DFT results

- monoclinic HfO2 [P21/c], Nb on Hf's site next to interstitial H, charge 0, C1 symmetry, atom: the defect's H, with 1 Nb, 2 O and 1 Hf as neighbours: r2SCAN largest eigenvalue of the on-site force-constant matrix (all other atoms held fixed) 13.8 eV/Å², self-force constant along the middle principal axis with the rest of the lattice frozen 5.45 eV/Å², on-site IFC (softest axis, other atoms fixed) 3.41 eV/Å², ΔZPE (H − D, harmonic approximation) 74 meV
- cyclo[CCHCHCHCH] adsorbed on Al-terminated Al3Ta(110): r2SCAN+rVV10//rev-vdW-DF2 (remark: the same calculation in rev-vdW-DF2 missed its lab check) reaction energy of formation from gaseous CH4 and gaseous H2 6.59 eV